DFT results

Calculations on CuLi3 [Pm-3m] with DFT-PBE yield a bulk modulus of 27 GPa.